Simulation summary

compound & space group & system & theory & defect formation energy [eV] \\
\hline
K2MgSnTe4 & I-42m & neutral missing potassium atom (v_K), 32-atom cell, from the pure elements & r²SCAN & 3.1 \\
CaYPd5Si2 & P4/mmm & neutral missing palladium atom (v_Pd) (12-fold site), 36-atom cell, from the pure elements & r²SCAN & 1.8 \\